At the r2SCAN molecular dynamics level, one impact of a neutral 50 eV Ar atom on Br-terminated Si(100)-(2×1) (one Br per dimer atom) (incident at 30° from the normal, on a line that passes 1.73 Å from Br 2.1 Å above the top and 1.54 Å from Si 1.2 Å below the top, slab at 0 K, depths below the host's highest atom, negative above it) (remark: one trajectory, not a mean) shows a distance of the incident particle from the nearest target atom 27.5 fs into the simulation of 2.02 Å, a distance of the incident particle from the nearest target atom 32.3 fs into the simulation of 2.40 Å, a distance of the incident particle from the nearest target atom 53.1 fs into the simulation of 1.43 Å, a distance of the incident particle from the nearest target atom 222 fs into the simulation of 2.88 Å, a distance of the incident particle from the nearest target atom 384 fs into the simulation of 2.81 Å and a distance of the incident particle from the nearest target atom 555 fs into the simulation of 2.68 Å.